MACE-MPA-0 (machine-learned potential) predicts that tetragonal Ta<sub>3</sub>Al in #123 has a bulk modulus of 183 GPa. PBEsol gives Ti2RuNi2Pt5 in P4/mmm a bulk modulus of 250 GPa.